Relaxed structures from a DFT study of Cd on Si's site in GeSi3 (P-4m2)

They can include metastable forms and reference structures, such as a clean host or a free molecule. Learned potentials proposed many of the starting structures, and made any amorphous part.

A periodic cell (CdGe24Si71), relaxed in r2SCAN:
96
Lattice="7.7711 0 -10.9852 3.8855 11.6566 -5.4926 7.7711 3.8855 10.9852" pbc="T T T"
Si 9.732 9.74 -13.75
Si 9.716 7.778 -12.388
Si 9.735 11.691 -12.411
Si 13.648 11.656 -12.358
Ge 11.655 7.773 -10.985
Ge 11.672 11.672 -10.998
Si 7.755 5.827 -9.558
Si 11.632 5.827 -9.582
Si 7.782 9.696 -9.599
Si 11.655 9.725 -9.59
Si 15.534 13.591 -9.589
Cd 7.793 1.913 -9.487
Si 9.705 5.805 -8.229
Si 9.714 9.706 -8.243
Si 13.594 9.718 -8.237
Si 9.865 1.954 -8.137
Si 5.819 7.776 -6.886
Si 9.702 7.762 -6.899
Si 13.581 7.775 -6.897
Si 5.842 11.61 -6.929
Si 9.698 11.652 -6.894
Si 13.595 11.66 -6.889
Si 5.782 3.92 -6.836
Si 9.756 3.886 -6.846
Ge 7.772 3.881 -5.493
Ge 3.877 7.785 -5.466
Ge 7.762 7.766 -5.489
Ge 11.641 7.769 -5.493
Ge 7.76 11.661 -5.487
Ge 11.647 11.664 -5.5
Ge 15.542 11.661 -5.489
Ge 3.849 3.908 -5.439
Ge 11.675 3.911 -5.448
Si 3.884 1.941 -4.086
Si 7.765 1.948 -4.081
Si 7.767 5.825 -4.085
Si 11.666 5.851 -4.061
Si 3.901 9.741 -4.105
Si 7.764 9.718 -4.091
Si 11.624 9.725 -4.107
Si 15.525 9.712 -4.087
Si 11.689 13.602 -4.082
Si 15.557 13.609 -4.088
Si 3.866 5.836 -4.049
Si 13.564 9.732 -2.775
Si 5.821 1.934 -2.74
Si 9.713 1.943 -2.743
Si 5.825 5.825 -2.733
Si 9.709 5.828 -2.738
Si 13.601 5.821 -2.738
Si 5.826 9.731 -2.745
Si 9.698 9.717 -2.748
Si 17.456 9.722 -2.728
Si 9.764 13.595 -2.743
Si 13.624 13.601 -2.747
Si 1.943 3.845 -1.384
Si 5.819 3.88 -1.392
Si 9.715 3.888 -1.393
Si 13.598 3.854 -1.43
Si 5.822 7.781 -1.404
Si 9.687 7.779 -1.405
Si 13.539 7.786 -1.434
Si 9.716 11.655 -1.397
Si 13.591 11.653 -1.403
Ge 15.471 7.919 -0.111
Ge 3.882 3.867 0.024
Ge 7.769 3.885 0.006
Ge 11.668 3.894 -0.001
Ge 7.754 7.778 0.008
Ge 11.615 7.783 0
Ge 7.791 11.627 0.029
Ge 11.653 11.653 0.001
Ge 15.542 11.661 -0.022
Si 3.94 1.932 1.439
Si 7.724 5.835 1.403
Si 11.584 5.84 1.405
Si 7.784 9.705 1.435
Si 11.644 9.719 1.412
Si 11.653 13.598 1.401
Si 5.797 5.825 2.749
Si 9.654 5.835 2.744
Si 9.694 13.581 2.728
Si 13.615 13.581 2.713
Si 13.417 5.928 2.815
Si 9.716 9.707 2.773
Si 13.574 9.721 2.761
Si 5.824 3.886 4.097
Si 9.713 3.891 4.085
Si 9.71 7.77 4.106
Si 9.718 11.659 4.104
Ge 11.667 15.515 5.388
Ge 7.77 3.885 5.494
Ge 11.662 3.897 5.477
Ge 7.754 7.773 5.489
Si 7.766 5.834 6.894
Si 9.705 5.804 8.235

A periodic cell (CdGe24Si71, charge +1, atomic moments summing to 0.5 μB), relaxed in r2SCAN with forces of up to 0.12 eV/Å left:
96
Lattice="7.7711 0 -10.9852 3.8855 11.6566 -5.4926 7.7711 3.8855 10.9852" pbc="T T T"
Si 9.727 9.735 -13.742
Si 9.72 7.78 -12.381
Si 13.642 11.631 -12.358
Si 9.735 11.686 -12.413
Ge 11.662 7.772 -10.984
Ge 11.668 11.672 -10.998
Si 11.643 5.831 -9.581
Si 7.748 5.871 -9.553
Si 7.792 9.716 -9.595
Si 11.661 9.723 -9.594
Si 15.543 13.6 -9.575
Cd 7.78 1.93 -9.503
Si 5.848 9.703 -8.26
Si 9.917 1.913 -8.157
Si 9.709 5.818 -8.239
Si 9.725 9.707 -8.245
Si 13.596 9.714 -8.239
Si 13.601 13.597 -8.235
Si 9.718 3.882 -6.885
Si 5.826 7.78 -6.879
Si 9.712 7.765 -6.898
Si 13.584 7.776 -6.895
Si 5.866 11.624 -6.92
Si 9.72 11.649 -6.903
Si 13.602 11.655 -6.894
Si 5.777 3.929 -6.842
Ge 3.938 11.562 -5.56
Ge 7.762 3.874 -5.497
Ge 11.668 3.887 -5.476
Ge 3.878 7.756 -5.469
Ge 7.773 7.765 -5.492
Ge 11.648 7.768 -5.49
Ge 7.789 11.646 -5.493
Ge 11.661 11.663 -5.501
Ge 15.541 11.658 -5.486
Si 3.882 1.945 -4.078
Si 7.772 1.944 -4.086
Si 7.767 5.821 -4.095
Si 11.655 5.837 -4.075
Si 3.909 9.694 -4.082
Si 7.78 9.709 -4.09
Si 11.636 9.723 -4.102
Si 15.529 9.711 -4.079
Si 11.695 13.6 -4.091
Si 15.555 13.603 -4.087
Si 3.87 5.823 -4.045
Si 13.57 9.738 -2.764
Si 5.828 1.934 -2.745
Si 5.831 5.818 -2.738
Si 9.706 5.823 -2.745
Si 13.601 5.822 -2.738
Si 5.845 9.703 -2.742
Si 9.71 9.715 -2.745
Si 17.453 9.72 -2.715
Si 9.78 13.595 -2.735
Si 13.621 13.605 -2.744
Si 1.94 3.848 -1.364
Si 5.827 3.876 -1.4
Si 9.713 3.884 -1.4
Si 13.61 3.888 -1.386
Si 5.831 7.764 -1.4
Si 9.69 7.773 -1.409
Si 13.541 7.785 -1.422
Si 9.724 11.654 -1.396
Si 13.593 11.661 -1.398
Ge 15.471 7.95 -0.081
Ge 3.894 3.878 0.018
Ge 7.77 3.884 0.002
Ge 11.658 3.891 0.005
Ge 7.761 7.771 0.007
Ge 11.614 7.786 0.001
Ge 7.804 11.638 0.032
Ge 11.655 11.664 0.01
Ge 15.542 11.687 -0.018
Si 3.977 1.931 1.409
Si 7.729 5.83 1.401
Si 11.571 5.84 1.4
Si 7.779 9.702 1.426
Si 11.641 9.725 1.411
Si 11.659 13.608 1.414
Si 5.806 5.828 2.754
Si 9.649 5.836 2.753
Si 13.402 5.926 2.815
Si 9.71 9.711 2.768
Si 13.566 9.734 2.763
Si 9.713 13.6 2.756
Si 5.831 3.887 4.095
Si 9.713 3.892 4.088
Si 9.7 7.773 4.106
Si 9.717 11.66 4.106
Ge 7.773 3.889 5.502
Ge 11.657 3.908 5.482
Ge 7.752 7.774 5.498
Ge 11.611 7.789 5.545
Si 7.767 5.835 6.901
Si 9.698 5.816 8.25

A periodic cell (CdGe24Si71, charge -2), relaxed in r2SCAN:
96
Lattice="7.7711 0 -10.9852 3.8855 11.6566 -5.4926 7.7711 3.8855 10.9852" pbc="T T T"
Si 9.736 9.73 -13.742
Si 9.711 7.782 -12.406
Si 9.675 11.669 -12.378
Si 13.632 11.655 -12.386
Ge 7.781 7.795 -10.988
Ge 11.656 7.774 -10.998
Ge 7.766 11.64 -10.958
Ge 11.655 11.66 -11.011
Si 7.772 5.843 -9.625
Si 11.636 5.827 -9.592
Si 7.766 9.706 -9.582
Si 11.66 9.721 -9.593
Si 15.533 13.576 -9.613
Cd 7.774 1.945 -9.517
Si 5.84 5.804 -8.251
Si 5.843 9.692 -8.255
Si 9.847 1.941 -8.165
Si 9.697 5.81 -8.248
Si 9.716 9.712 -8.243
Si 13.603 9.711 -8.241
Si 5.784 3.871 -6.878
Si 9.755 3.875 -6.877
Si 5.823 7.751 -6.915
Si 9.711 7.758 -6.908
Si 13.594 7.767 -6.898
Si 5.812 11.618 -6.918
Si 9.697 11.66 -6.903
Si 13.601 11.66 -6.904
Ge 3.875 3.895 -5.456
Ge 7.77 3.874 -5.516
Ge 11.667 3.914 -5.461
Ge 3.898 7.741 -5.494
Ge 7.765 7.762 -5.503
Ge 11.65 7.766 -5.494
Ge 7.753 11.66 -5.495
Ge 11.647 11.667 -5.514
Ge 15.549 11.653 -5.501
Si 3.868 1.938 -4.087
Si 7.764 1.938 -4.099
Si 3.881 5.83 -4.085
Si 7.78 5.814 -4.099
Si 11.69 5.843 -4.057
Si 3.888 9.699 -4.142
Si 7.769 9.707 -4.098
Si 11.641 9.728 -4.117
Si 15.538 9.716 -4.089
Si 11.699 13.599 -4.091
Si 15.564 13.599 -4.095
Si 5.817 1.944 -2.755
Si 9.712 1.942 -2.762
Si 1.956 5.84 -2.758
Si 5.834 5.826 -2.752
Si 5.816 9.724 -2.769
Si 9.711 9.715 -2.751
Si 13.571 9.72 -2.773
Si 9.76 13.596 -2.761
Si 1.939 1.941 -2.729
Si 9.723 5.825 -2.746
Si 13.623 5.839 -2.718
Si 13.63 13.602 -2.746
Si 1.929 3.917 -1.42
Si 5.82 3.884 -1.403
Si 9.725 3.879 -1.403
Si 13.613 3.852 -1.425
Si 5.831 7.78 -1.421
Si 9.722 7.77 -1.402
Si 13.618 7.809 -1.415
Si 9.716 11.655 -1.403
Si 13.607 11.654 -1.412
Ge 15.545 7.834 -0.053
Ge 3.871 3.875 0
Ge 7.772 3.883 -0.006
Ge 11.674 3.89 -0.002
Ge 7.768 7.768 -0.005
Ge 11.672 7.76 -0.001
Ge 7.771 11.607 0.01
Ge 11.663 11.649 -0.004
Si 3.93 1.938 1.424
Si 7.729 5.825 1.401
Si 11.614 5.824 1.423
Si 7.794 9.688 1.427
Si 11.66 9.704 1.403
Si 11.652 13.589 1.403
Si 5.796 5.821 2.745
Si 9.668 5.824 2.73
Si 9.685 13.588 2.72
Si 13.473 5.829 2.814
Si 9.728 9.694 2.766
Si 5.826 3.876 4.093
Si 9.719 3.89 4.092
Si 9.719 7.752 4.101
Si 9.725 11.653 4.083
Ge 11.656 15.486 5.434
Ge 7.772 3.88 5.492
Ge 7.769 7.77 5.494
Si 7.777 5.824 6.898

A periodic cell (CdGe24Si71, charge -1, atomic moments summing to 0.5 μB), relaxed in r2SCAN:
96
Lattice="7.7711 0 -10.9852 3.8855 11.6566 -5.4926 7.7711 3.8855 10.9852" pbc="T T T"
Si 9.722 5.85 -13.737
Si 9.727 9.737 -13.736
Si 9.712 7.785 -12.392
Si 9.676 11.671 -12.371
Si 13.63 11.665 -12.378
Ge 7.778 7.764 -10.981
Ge 11.652 7.772 -10.986
Ge 7.758 11.639 -10.959
Ge 11.654 11.67 -11.007
Si 7.765 5.813 -9.575
Si 11.637 5.824 -9.584
Si 7.766 9.697 -9.576
Si 11.652 9.725 -9.596
Si 15.528 13.58 -9.598
Cd 7.775 1.926 -9.493
Si 9.861 1.961 -8.162
Si 5.821 5.812 -8.228
Si 9.707 5.813 -8.229
Si 5.838 9.691 -8.25
Si 9.714 9.714 -8.239
Si 13.593 9.713 -8.242
Si 5.784 3.881 -6.865
Si 9.758 3.883 -6.86
Si 5.824 7.762 -6.896
Si 9.71 7.765 -6.901
Si 13.59 7.771 -6.894
Si 5.834 11.628 -6.926
Si 9.704 11.66 -6.898
Si 13.598 11.655 -6.899
Ge 3.87 3.9 -5.457
Ge 7.77 3.876 -5.509
Ge 11.673 3.908 -5.453
Ge 3.887 7.769 -5.488
Ge 7.769 7.769 -5.492
Ge 11.648 7.771 -5.489
Ge 7.762 11.665 -5.491
Ge 11.651 11.667 -5.503
Ge 15.54 11.658 -5.49
Si 3.881 1.942 -4.084
Si 7.767 1.942 -4.092
Si 3.88 5.844 -4.079
Si 7.77 5.817 -4.098
Si 11.672 5.844 -4.063
Si 3.888 9.735 -4.119
Si 7.767 9.717 -4.094
Si 11.641 9.724 -4.106
Si 15.539 9.713 -4.086
Si 11.695 13.598 -4.085
Si 15.558 13.602 -4.088
Si 5.821 9.735 -2.756
Si 13.578 9.725 -2.766
Si 1.942 1.937 -2.746
Si 5.825 1.946 -2.747
Si 9.709 1.943 -2.747
Si 5.83 5.835 -2.744
Si 9.711 5.831 -2.744
Si 13.605 5.835 -2.73
Si 9.707 9.713 -2.747
Si 9.763 13.599 -2.748
Si 13.625 13.598 -2.74
Si 1.957 3.899 -1.426
Si 5.824 3.887 -1.402
Si 9.718 3.886 -1.4
Si 13.585 3.856 -1.436
Si 5.823 7.786 -1.411
Si 9.71 7.771 -1.398
Si 13.585 7.792 -1.416
Si 9.714 11.654 -1.402
Si 13.602 11.65 -1.398
Ge 15.542 7.863 -0.102
Ge 3.884 3.876 0.007
Ge 7.77 3.884 0.001
Ge 11.662 3.893 0.005
Ge 7.761 7.771 0.003
Ge 11.652 7.76 0.009
Ge 7.774 11.622 0.015
Ge 11.655 11.651 0.003
Si 3.942 1.94 1.427
Si 7.73 5.825 1.405
Si 11.595 5.825 1.43
Si 7.782 9.696 1.426
Si 11.654 9.706 1.407
Si 11.652 13.593 1.406
Si 5.799 5.828 2.75
Si 9.659 5.826 2.747
Si 9.687 13.58 2.724
Si 13.453 5.845 2.818
Si 9.72 9.702 2.764
Si 5.825 3.884 4.096
Si 9.712 3.883 4.096
Si 9.712 7.763 4.103
Si 9.714 11.652 4.092
Ge 11.65 15.492 5.38
Ge 7.768 3.883 5.497
Ge 7.764 7.77 5.496
Si 7.768 5.827 6.901

A periodic cell (CdGe12Si35, charge +1, net moment 1 μB), relaxed in HSE06 with forces of up to 0.12 eV/Å left:
48
Lattice="-3.8855 -7.7711 -5.4926 3.8855 -7.7711 5.4926 -7.7711 3.8855 5.4926" pbc="T T T"
Si -6.037 -5.831 -2.678
Si -1.987 -11.647 -1.451
Si -5.834 -7.779 -1.386
Si -1.891 -7.774 -1.365
Si -5.834 -3.88 -1.384
Si -1.908 -3.882 -1.367
Ge -7.768 -7.777 0.018
Ge -3.868 -7.755 -0.018
Ge -7.76 -3.877 0.029
Ge -3.871 -3.892 -0.009
Si -0.013 -9.761 1.45
Si -3.882 -9.704 1.374
Si -7.741 -5.833 1.404
Si -3.865 -5.83 1.393
Si 0.003 -5.833 1.414
Si -3.841 -1.95 1.395
Si -7.675 -1.931 1.436
Si 0.03 -1.897 1.444
Cd 0.022 -13.596 1.522
Si -5.819 -9.711 2.714
Si -9.674 -5.783 2.74
Si -5.799 -5.814 2.734
Si -1.935 -5.831 2.748
Si -1.924 -1.936 2.748
Si -1.969 -9.719 2.751
Si -9.519 -1.945 2.822
Si -5.752 -1.948 2.752
Si 1.886 -7.785 4.048
Si -5.781 -11.647 4.065
Si -5.78 -7.778 4.066
Si -1.941 -7.774 4.091
Si -5.799 -3.894 4.095
Si -1.931 -3.886 4.082
Si -5.808 0.002 4.093
Ge -7.785 -7.639 5.316
Ge -3.869 -7.782 5.507
Ge -0.011 -7.784 5.497
Ge -7.735 -3.912 5.499
Ge -3.866 -3.891 5.492
Ge -0.006 -3.88 5.489
Ge -7.744 0.021 5.494
Si -3.912 -5.831 6.886
Si -0.082 -5.826 6.88
Si -3.885 -1.957 6.89
Si -5.831 -5.872 8.231
Si -1.994 -5.843 8.23
Si -5.825 -1.947 8.216
Ge -3.899 -4.012 10.805

A periodic cell (CdGe12Si35), relaxed in HSE06:
48
Lattice="-3.8855 -7.7711 -5.4926 3.8855 -7.7711 5.4926 -7.7711 3.8855 5.4926" pbc="T T T"
Si -5.983 -5.833 -2.665
Si -1.99 -11.642 -1.461
Si -5.872 -7.765 -1.36
Si -1.896 -7.76 -1.359
Si -5.876 -3.893 -1.361
Si -1.913 -3.871 -1.35
Ge -3.881 -7.756 -0.019
Ge -7.783 -3.853 0.047
Ge -3.89 -3.876 -0.008
Ge 0.016 -3.829 0.022
Si -0.015 -9.812 1.425
Si -3.878 -9.709 1.367
Si -7.764 -5.824 1.407
Si -3.87 -5.821 1.385
Si -0.007 -5.83 1.402
Si -3.854 -1.946 1.408
Si 0.019 -1.841 1.432
Cd 0.005 -13.605 1.52
Si -7.718 -1.922 1.454
Si -5.816 -9.718 2.701
Si -1.965 -9.744 2.75
Si -9.693 -5.772 2.748
Si -5.805 -5.805 2.717
Si -1.942 -5.831 2.747
Si 1.924 -5.836 2.725
Si -9.56 -1.925 2.845
Si -5.779 -1.936 2.756
Si -1.929 -1.913 2.758
Si -5.775 -11.667 4.036
Si -5.78 -7.768 4.032
Si 1.884 -7.799 4.034
Si -1.937 -7.787 4.083
Si -5.814 -3.891 4.093
Si -1.927 -3.88 4.08
Si -5.82 0.01 4.102
Ge -7.772 -7.72 5.288
Ge -3.877 -7.789 5.492
Ge -0.005 -7.785 5.497
Ge -7.745 -3.933 5.514
Ge -3.873 -3.891 5.485
Ge 0.001 -3.897 5.494
Ge -3.9 -0.016 5.533
Si -3.911 -5.838 6.876
Si -0.047 -5.841 6.897
Si -3.901 -1.966 6.901
Si -5.839 -5.882 8.218
Si -1.976 -5.855 8.2
Ge -3.886 -3.947 10.768

A periodic cell (CdGe12Si35, charge -1, net moment 1 μB), relaxed in HSE06:
48
Lattice="-3.8855 -7.7711 -5.4926 3.8855 -7.7711 5.4926 -7.7711 3.8855 5.4926" pbc="T T T"
Si -5.974 -5.835 -2.662
Si -1.966 -11.631 -1.454
Si -5.871 -7.769 -1.369
Si -1.889 -7.758 -1.369
Si -5.88 -3.893 -1.371
Si -1.899 -3.875 -1.362
Ge -3.879 -7.761 -0.02
Ge -7.791 -3.853 0.042
Ge -3.883 -3.876 -0.019
Ge 0.02 -3.849 0.035
Si -0.014 -9.773 1.392
Si -3.886 -9.711 1.373
Si -7.763 -5.822 1.405
Si -3.865 -5.817 1.376
Si 0.003 -5.828 1.401
Si -3.853 -1.947 1.397
Si 0.022 -1.881 1.399
Cd 0.003 -13.601 1.491
Si -7.729 -1.924 1.45
Si 1.918 -9.76 2.722
Si -5.822 -9.716 2.723
Si -1.959 -9.739 2.744
Si -9.705 -5.781 2.742
Si -5.797 -5.807 2.718
Si -1.938 -5.833 2.748
Si 1.926 -5.837 2.746
Si -5.78 -1.935 2.749
Si -1.921 -1.921 2.748
Si -9.576 -1.924 2.845
Si -5.801 -11.676 4.045
Si -5.804 -7.752 4.039
Si 1.91 -7.812 4.038
Si -1.941 -7.788 4.084
Si -5.817 -3.885 4.088
Si -1.929 -3.88 4.08
Si -5.822 0.005 4.096
Ge -7.774 -7.714 5.341
Ge -3.888 -7.787 5.492
Ge 0.006 -7.782 5.489
Ge -7.746 -3.913 5.527
Ge -3.877 -3.891 5.49
Ge 0.007 -3.899 5.492
Ge -3.9 -0.018 5.533
Si -3.913 -5.84 6.879
Si -0.04 -5.846 6.895
Si -3.903 -1.963 6.907
Si -1.969 -5.849 8.203
Ge -3.893 -3.947 10.827

A periodic cell (CdGe12Si35, charge -2), relaxed in HSE06:
48
Lattice="-3.8855 -7.7711 -5.4926 3.8855 -7.7711 5.4926 -7.7711 3.8855 5.4926" pbc="T T T"
Si -5.961 -5.837 -2.668
Si -1.934 -11.617 -1.44
Si -5.868 -7.773 -1.383
Si -1.886 -7.754 -1.381
Si -5.881 -3.894 -1.384
Si -1.888 -3.878 -1.375
Ge -3.867 -11.666 -0.003
Ge -3.877 -7.767 -0.023
Ge 0.021 -7.773 0.042
Ge -3.876 -3.876 -0.03
Ge 0.023 -3.875 0.046
Ge -7.798 -3.849 0.033
Si -3.896 -9.711 1.386
Si -0.013 -9.731 1.352
Si -7.764 -5.82 1.399
Si -3.865 -5.814 1.37
Si 0.015 -5.828 1.408
Si -3.85 -1.948 1.391
Si 0.031 -1.921 1.357
Cd -0.003 -13.597 1.455
Si -7.745 -1.924 1.45
Si 1.902 -9.753 2.713
Si -1.949 -9.733 2.732
Si -9.718 -5.791 2.732
Si -5.795 -5.81 2.719
Si -1.936 -5.834 2.746
Si -5.781 -1.934 2.741
Si -1.905 -1.931 2.732
Si -5.832 -9.716 2.751
Si 1.929 -5.84 2.774
Si -9.602 -1.922 2.84
Si 1.945 -7.83 4.045
Si -5.836 -11.689 4.064
Si -1.944 -7.79 4.085
Si -5.835 -7.737 4.056
Si -5.822 -3.879 4.086
Si -1.927 -3.88 4.08
Si -5.823 0.003 4.093
Ge -7.777 -7.706 5.407
Ge -3.898 -7.783 5.489
Ge 0.021 -7.783 5.477
Ge -3.879 -3.889 5.492
Ge -3.895 -0.026 5.53
Si -0.031 -5.852 6.889
Si -3.915 -5.841 6.883
Si -3.907 -1.963 6.917
Si -1.961 -5.842 8.202
Ge -3.902 -3.946 10.899

A periodic cell (CdGe12Si35, charge +2), relaxed in HSE06 with forces of up to 0.15 eV/Å left:
48
Lattice="-3.8855 -7.7711 -5.4926 3.8855 -7.7711 5.4926 -7.7711 3.8855 5.4926" pbc="T T T"
Si -6.086 -5.832 -2.722
Si -1.983 -11.659 -1.41
Si -5.831 -7.78 -1.424
Si -1.92 -7.786 -1.39
Si -5.821 -3.884 -1.42
Si -1.935 -3.89 -1.394
Ge -3.885 -7.749 -0.03
Ge -7.746 -3.899 0.009
Ge -3.883 -3.91 -0.021
Si -3.904 -9.695 1.373
Si -7.735 -5.849 1.395
Si -3.876 -5.838 1.394
Si 0.001 -5.84 1.432
Si -3.833 -1.957 1.371
Si -7.623 -1.938 1.406
Cd 0.012 -13.582 1.537
Si -0.033 -9.699 1.488
Si 0.028 -1.965 1.455
Si -5.837 -9.703 2.724
Si -9.667 -5.807 2.733
Si -5.808 -5.82 2.742
Si -1.946 -5.828 2.745
Si -5.727 -1.958 2.745
Si -1.935 -1.952 2.737
Si -2.001 -9.696 2.755
Si 1.929 -9.73 2.762
Si -9.469 -1.957 2.772
Si -5.786 -11.63 4.087
Si -5.782 -7.784 4.093
Si -1.961 -7.759 4.093
Si 1.888 -7.756 4.094
Si -5.8 -3.897 4.092
Si -1.952 -3.887 4.081
Si -5.806 -0.005 4.079
Ge -7.777 -7.545 5.354
Ge -7.776 3.696 5.358
Ge -3.871 -7.765 5.522
Ge -0.038 -7.778 5.5
Ge -7.749 -3.887 5.468
Ge -3.878 -3.89 5.498
Ge -0.032 -3.866 5.488
Ge -7.747 -0.026 5.46
Ge -3.88 -0.009 5.49
Si -3.936 -5.818 6.901
Si -0.139 -5.812 6.871
Si -3.887 -1.953 6.886
Si -2.032 -5.835 8.25
Si -5.814 -1.941 8.227

A periodic cell (CdGe12Si35, charge +1, net moment 3 μB), relaxed in HSE06:
48
Lattice="-3.8855 -7.7711 -5.4926 3.8855 -7.7711 5.4926 -7.7711 3.8855 5.4926" pbc="T T T"
Si -6.035 -5.834 -2.61
Si -1.97 -11.642 -1.441
Si -5.837 -7.804 -1.373
Si -1.929 -7.804 -1.368
Si -5.841 -3.86 -1.377
Si -1.934 -3.845 -1.365
Ge -3.887 -11.645 -0.006
Ge -3.884 -7.762 0.009
Ge -7.786 -3.884 0.025
Ge -3.885 -3.883 0.004
Cd -0.002 -13.595 1.418
Si -3.893 -9.711 1.392
Si -0.015 -9.714 1.42
Si -7.751 -5.835 1.398
Si -3.862 -5.819 1.392
Si -0.003 -5.832 1.411
Si -7.726 -1.93 1.399
Si -3.866 -1.946 1.399
Si 0.01 -1.944 1.411
Si -5.836 -9.712 2.732
Si -1.963 -9.711 2.746
Si -9.701 -5.806 2.721
Si -5.801 -5.811 2.723
Si 1.939 -5.834 2.741
Si -1.934 -1.944 2.743
Si -1.937 -5.828 2.754
Si -5.79 -1.942 2.753
Si -9.514 -1.936 2.894
Si -5.796 -11.666 4.052
Si -5.791 -7.758 4.051
Si -1.945 -7.773 4.089
Si 1.908 -7.792 4.052
Si -5.819 -3.889 4.083
Si -1.941 -3.883 4.085
Si -5.817 0.003 4.083
Ge -7.768 -7.602 5.344
Ge -3.883 -7.767 5.494
Ge -0.001 -7.793 5.485
Ge -7.747 -3.886 5.501
Ge -3.882 -3.889 5.487
Ge -7.747 -0.003 5.5
Ge -3.897 -0.016 5.517
Si -3.896 -5.828 6.879
Si -0.035 -5.837 6.851
Si -3.897 -1.963 6.895
Si -5.834 -5.852 8.21
Si -1.956 -5.844 8.214
Ge -3.888 -4.044 10.84

A periodic cell (CdGe12Si35, charge +1, net moment 1 μB), relaxed in HSE06:
48
Lattice="-3.8855 -7.7711 -5.4926 3.8855 -7.7711 5.4926 -7.7711 3.8855 5.4926" pbc="T T T"
Si -6.031 -5.823 -2.617
Si -2.001 -11.639 -1.487
Si -5.825 -7.786 -1.361
Si -1.887 -7.785 -1.351
Si -5.84 -3.863 -1.352
Si -1.901 -3.862 -1.347
Ge -3.881 -11.647 -0.011
Ge -7.776 -7.772 0.022
Ge -3.858 -7.76 -0.001
Ge -7.792 -3.873 0.037
Ge -3.866 -3.878 0.007
Si -0.015 -9.799 1.426
Si -3.877 -9.711 1.382
Si -7.754 -5.83 1.409
Si -3.864 -5.825 1.397
Si -0.012 -5.834 1.408
Si -3.869 -1.944 1.417
Si 0.007 -1.853 1.428
Cd 0.047 -13.602 1.493
Si -7.736 -1.932 1.45
Si -5.822 -9.712 2.706
Si -1.958 -9.728 2.749
Si -9.701 -5.772 2.726
Si -5.803 -5.815 2.727
Si -1.94 -5.835 2.759
Si -5.793 -1.939 2.76
Si -1.935 -1.927 2.752
Si -9.568 -1.939 2.886
Si -5.794 -11.653 4.048
Si 1.868 -7.801 4.007
Si -5.796 -7.776 4.054
Si -1.946 -7.785 4.097
Si -5.813 -3.896 4.09
Si -1.931 -3.883 4.083
Si -5.813 0.014 4.093
Ge -7.812 -7.676 5.283
Ge -3.888 -7.789 5.504
Ge -0.004 -7.795 5.491
Ge -7.738 -3.926 5.508
Ge -3.875 -3.887 5.48
Ge -7.745 0.041 5.508
Si -3.9 -5.83 6.87
Si -0.032 -5.832 6.862
Si -3.891 -1.958 6.887
Si -5.831 -5.887 8.204
Si -1.964 -5.842 8.209
Si -5.841 -1.948 8.201
Ge -3.928 -3.983 10.764

A periodic cell (CdGe12Si35, charge +1, net moment 1 μB), relaxed in DD-RSH-CAM:
48
Lattice="-3.8855 -7.7711 -5.4926 3.8855 -7.7711 5.4926 -7.7711 3.8855 5.4926" pbc="T T T"
Si -6.045 -5.832 -2.671
Si -1.985 -11.646 -1.456
Si -5.838 -7.78 -1.388
Si -1.891 -7.776 -1.37
Si -5.838 -3.88 -1.386
Si -1.909 -3.879 -1.37
Ge -7.77 -7.78 0.02
Ge -3.868 -7.755 -0.02
Ge -7.762 -3.874 0.032
Ge -3.872 -3.891 -0.01
Si -3.882 -9.704 1.379
Si -7.741 -5.834 1.409
Si -3.864 -5.83 1.397
Si 0.002 -5.834 1.419
Si -3.836 -1.95 1.401
Si -7.669 -1.929 1.444
Si 0.031 -1.897 1.446
Cd 0.017 -13.596 1.52
Si -0.018 -9.761 1.454
Si 1.935 -9.757 2.737
Si -5.819 -9.711 2.713
Si -9.675 -5.783 2.739
Si -5.797 -5.812 2.732
Si -1.935 -5.831 2.748
Si -1.921 -1.936 2.748
Si -1.972 -9.719 2.752
Si -9.511 -1.943 2.827
Si -5.746 -1.948 2.753
Si 1.887 -7.787 4.043
Si -5.777 -11.649 4.056
Si -5.777 -7.776 4.057
Si -1.941 -7.773 4.086
Si -5.799 -3.894 4.091
Si -1.93 -3.886 4.077
Si -5.808 0.002 4.088
Ge -7.78 -7.632 5.312
Ge -3.869 -7.781 5.508
Ge -0.01 -7.784 5.497
Ge -7.735 -3.913 5.5
Ge -3.866 -3.891 5.492
Ge -0.004 -3.88 5.489
Ge -7.743 0.02 5.494
Si -3.916 -5.831 6.891
Si -0.085 -5.827 6.885
Si -3.887 -1.959 6.899
Si -1.997 -5.845 8.227
Si -5.828 -1.947 8.218
Ge -3.894 -4.018 10.799

A periodic cell (CdGe12Si35), relaxed in DD-RSH-CAM:
48
Lattice="-3.8855 -7.7711 -5.4926 3.8855 -7.7711 5.4926 -7.7711 3.8855 5.4926" pbc="T T T"
Si -5.992 -5.834 -2.661
Si -1.99 -11.64 -1.469
Si -5.874 -7.767 -1.362
Si -1.892 -7.76 -1.361
Si -5.879 -3.892 -1.364
Si -1.91 -3.868 -1.35
Ge -3.88 -7.755 -0.021
Ge -7.785 -3.852 0.049
Ge -3.89 -3.874 -0.009
Ge 0.018 -3.828 0.026
Si -0.019 -9.812 1.43
Si -3.878 -9.708 1.371
Si -7.764 -5.824 1.413
Si -3.869 -5.82 1.388
Si -0.008 -5.83 1.407
Si -3.851 -1.946 1.415
Si 0.021 -1.841 1.436
Cd 0.005 -13.605 1.517
Si -7.714 -1.92 1.461
Si -5.816 -9.718 2.701
Si -9.693 -5.77 2.749
Si -5.803 -5.802 2.715
Si -1.942 -5.831 2.748
Si 1.921 -5.837 2.727
Si -1.967 -9.744 2.751
Si -5.776 -1.936 2.757
Si -1.925 -1.914 2.758
Si -9.553 -1.922 2.851
Si -5.772 -11.67 4.028
Si -5.778 -7.765 4.024
Si 1.883 -7.803 4.026
Si -1.936 -7.787 4.079
Si -5.814 -3.891 4.088
Si -1.926 -3.88 4.075
Si -5.82 0.01 4.098
Ge -7.771 -7.711 5.282
Ge -3.877 -7.789 5.492
Ge -0.003 -7.787 5.497
Ge -7.743 -3.933 5.518
Ge -3.873 -3.89 5.485
Ge 0.002 -3.897 5.493
Ge -3.901 -0.018 5.536
Si -3.915 -5.838 6.88
Si -0.051 -5.842 6.9
Si -3.903 -1.968 6.91
Si -5.843 -5.885 8.216
Si -1.979 -5.858 8.197
Ge -3.886 -3.956 10.762
